{"formula": "Fe₅Na₈O₁₀", "sg": "Cm", "xc": "PBE+U", "formation energy from the elements [eV/atom]": -1.60}
{"formula": "Ba₃Si₂", "sg": "P4₃2₁2", "xc": "LDA", "formation energy from the elements [eV/atom]": -0.44}
{"formula": "Mg₇S₅Se₂", "sg": "I4̄m2", "xc": "SevenNet-l3i5+D3(BJ) (machine-learned potential)", "formation energy from the elements [eV/atom]": -1.42}
{"formula": "SnK₂O₂", "sg": "Immm", "xc": "PBEsol", "formation energy from the elements [eV/atom]": -1.14}
{"formula": "Cu₃Ag₃N₂", "sg": "P4̄m2", "xc": "PET-OMat-S (machine-learned potential)", "formation energy from the elements [eV/atom]": 0.50}
{"formula": "VBiC₂", "sg": "P3m1", "xc": "LDA", "remark": "doubtful: it includes the strain energy of another functional's geometry", "formation energy from the elements [eV/atom]": 0.88}
{"formula": "Pb5STe4", "sg": "R3m", "xc": "WC", "remark": "doubtful: it includes the strain energy of another functional's geometry", "formation energy from the elements [eV/atom]": -0.15}
{"formula": "Bi2TiAlO6", "sg": "P4/mmm", "xc": "AM05", "remark": "doubtful: it includes the strain energy of another functional's geometry", "formation energy from the elements [eV/atom]": -1.97}
{"formula": "scandium aluminate (ScAlO₃)", "sg": "R3c", "xc": "PBE", "formation energy from the elements [eV/atom]": -3.23}
{"formula": "NiMnFe₂", "sg": "P4/mmm", "xc": "MACE-MPA-0 (machine-learned potential)", "formation energy from the elements [eV/atom]": 0.00}
{"formula": "TiZrBiKO₆", "sg": "Cm", "xc": "PBEsol", "remark": "doubtful: it includes the strain energy of another functional's geometry", "formation energy from the elements [eV/atom]": -2.50}
{"formula": "CsGaF4", "sg": "I-4m2", "xc": "PET-MAD-S 1.6 (machine-learned potential)", "formation energy from the elements [eV/atom]": -2.93}
{"formula": "MoGeSi", "sg": "I4mm", "xc": "LDA", "remark": "doubtful: it includes the strain energy of another functional's geometry", "formation energy from the elements [eV/atom]": -0.37}
{"formula": "MnCo2Pd", "sg": "P4mm", "xc": "PET-OMat-S (machine-learned potential)", "formation energy from the elements [eV/atom]": 0.00}
{"formula": "cubic perovskite AgTaO₃", "xc": "WC", "formation energy from the elements [eV/atom]": 0.39}
{"formula": "MoSnS₂Se₂", "sg": "P3m1", "xc": "LDA", "remark": "doubtful: it includes the strain energy of another functional's geometry", "formation energy from the elements [eV/atom]": -0.42}
{"formula": "Pb₃CaSe₂S₂", "sg": "P4/mmm", "xc": "PBEsol", "formation energy from the elements [eV/atom]": -0.93}
{"formula": "ZnNi₂Ca₂", "sg": "C2/c", "xc": "PBE", "formation energy from the elements [eV/atom]": -0.25}
{"formula": "AlGaAsSb", "sg": "P3m1", "xc": "PBE", "formation energy from the elements [eV/atom]": -0.26}
{"formula": "lanthanum gallate (LaGaO₃)", "sg": "C2/m", "xc": "SevenNet-l3i5 (machine-learned potential)", "formation energy from the elements [eV/atom]": -2.64}
{"formula": "Sn₃Si₅C₄Ge₄", "sg": "P3m1", "xc": "PET-OMAD-S (machine-learned potential)", "formation energy from the elements [eV/atom]": 0.46}
{"formula": "AgTi₃S₃", "sg": "P6₃/mmc", "xc": "PET-MAD-S 1.6 (machine-learned potential)", "formation energy from the elements [eV/atom]": -1.00}
{"formula": "ZrCe₃O₈", "sg": "P4/mmm", "xc": "MACE-MPA-0+D3(BJ) (machine-learned potential)", "formation energy from the elements [eV/atom]": -3.63}
{"formula": "Ta₃C₂", "sg": "P6₃/mmc", "xc": "PBEsol", "formation energy from the elements [eV/atom]": -0.38}
{"formula": "Pb₂Lu₂O₇", "sg": "C2/m", "xc": "SevenNet-l3i5 (machine-learned potential)", "formation energy from the elements [eV/atom]": -2.03}
{"formula": "AgCu", "sg": "Pm3̄m", "xc": "AM05", "formation energy from the elements [eV/atom]": 0.11}
{"formula": "InGaAlAs3", "sg": "Cm", "xc": "PW91", "remark": "doubtful: it includes the strain energy of another functional's geometry", "formation energy from the elements [eV/atom]": -0.36}
{"formula": "BaCaTi2O6", "sg": "Imm2", "xc": "MACE-MPA-0 (machine-learned potential)", "formation energy from the elements [eV/atom]": -3.22}
{"formula": "In₄Ag₆AuCo", "sg": "Cm", "xc": "PBEsol", "formation energy from the elements [eV/atom]": 0.01}
{"formula": "W2Nb2SSe7", "sg": "P3m1", "xc": "r²SCAN+D3(BJ)", "formation energy from the elements [eV/atom]": -0.82}
{"formula": "ZrGe₂SiO₈", "sg": "C2", "case": "C2 site ordering, fraction of unlike pairs = 50%", "xc": "PW91", "remark": "doubtful: it includes the strain energy of another functional's geometry", "formation energy from the elements [eV/atom]": -2.32}
{"formula": "GeHf₃O₈", "sg": "Cmmm", "xc": "PBEsol", "formation energy from the elements [eV/atom]": -3.12}